Computed values

## AuAg [Fd-3m]
DFT (LDA) results
formation energy: -0.04 eV/atom
experimental value: Ag0.5Au0.5 (alloy, Fm-3m): formation enthalpy = -0.95 kcal/mol (solid solution)

## K2AuCuTe2 [P-6m2]
DFT (LDA) results
remark: doubtful: it includes the strain energy of another functional's geometry
formation energy: -0.58 eV/atom

## Mg3Cu2Tl [P4/mmm]
DFT-HSE06 results
formation energy: -0.08 eV/atom

## Cd4SSe2Te [R3m]
rSCAN results
remark: doubtful: it includes the strain energy of another functional's geometry
formation energy: -0.56 eV/atom

## Li2SiF6 [P-31m]
mBEEF results
remark: doubtful: it includes the strain energy of another functional's geometry
formation energy: -3.32 eV/atom
experimental value: Li2SiF6 (P321): formation enthalpy = -2880 kJ/mol, or -3.317 eV/atom (298.15 K)

## Mo2NiPt [Pmm2]
SevenNet-0 (machine-learned potential) results
formation energy: -0.25 eV/atom

## Sn2Ge3 [Imma]
DFT-HSE06 results
remark: doubtful: it includes the strain energy of another functional's geometry
formation energy: 0.07 eV/atom

## Cs3Tl2InO6 [C2/m]
DFT-r2SCAN results
formation energy: -1.25 eV/atom

## AlMg3Rh4 [P4/mmm]
optB86b-vdW results
formation energy: -0.63 eV/atom

## Br2ClCs3 [Cmcm]
AM05 results
remark: doubtful: it includes the strain energy of another functional's geometry
formation energy: -1.85 eV/atom

## Cr2V3W7 [Immm]
DFT (LDA) results
remark: doubtful: it includes the strain energy of another functional's geometry
formation energy: -0.03 eV/atom

## Cu2Ti [Fd-3m]
DFT-HSE06 results
remark: doubtful: it includes the strain energy of another functional's geometry
formation energy: -0.04 eV/atom

## Ga2Se3 [C2/m]
vdW-DF2 results
formation energy: -0.46 eV/atom
experimental value: Ga2Se3 (cubic, F-43m): formation enthalpy = -408.8 kJ/mol (298 K)

## Pt9Cd2In [P-3m1]
PET-OMAD-S (machine-learned potential) results
formation energy: -0.24 eV/atom

## As2MgSi [Pna21]
PET-MAD-S 1.6 (machine-learned potential) results
formation energy: -0.41 eV/atom

## C4Si2TaW [P3m1]
PET-OMAD-S (machine-learned potential) results
formation energy: 0.14 eV/atom

## Bi6Ga7P [I-4m2]
DFT (LDA) results
remark: doubtful: it includes the strain energy of another functional's geometry
formation energy: 0.05 eV/atom

## Ag2HfTi [P4mm]
DFT-HSE06 results
remark: doubtful: it includes the strain energy of another functional's geometry
formation energy: -0.05 eV/atom

## La2AlSi [Amm2]
DFT (LDA) results
remark: doubtful: it includes the strain energy of another functional's geometry
formation energy: -0.57 eV/atom

## Pb3ZnSTe3 [R3m]
DFT-HSE06 results
formation energy: -0.42 eV/atom

## NbSi6V2 [C222]
DFT-r2SCAN results
formation energy: -0.46 eV/atom

## L12 Pd3Pt [Pm-3m]
RPA@r²SCAN results
formation energy: -0.03 eV/atom

## Cd2Pb3S2Te3 [R3m]
DFT-PBEsol results
formation energy: -0.29 eV/atom

## AgInNi [Imma]
r²SCAN+rVV10 results
formation energy: 0.02 eV/atom